Calculated properties

crystal  case  method  remark  electrostatic potential step Δφ at 2 V/nm [mV]
3-layer WS2 with AbA BcB CaC stacking  sites lettered from the bottom, anions in capitals, in an applied vertical field D/ε0, positive upward, atoms held fixed, steps are vacuum above minus below, without the applied field's own drop  LDA  not checked against measurements  2945.8